Compound; System; Functional; Remark; Estimated final outward KE of ejected F following a recoil of 5.733 eV [eV]
F/Mo(110) at a coverage of 7.2 atoms/nm²; recoil ejection of F from the surface, kick along the outward normal to the F atom, which has 3 F-Mo bonds to the surface and is outermost, 0.84 nm² cell at 0 K; r2SCAN molecular dynamics; "not checked against measurements; may be off, as the trajectory didn't conserve energy well; the fragment may still share charge with the slab where its flight was stopped"; 0.17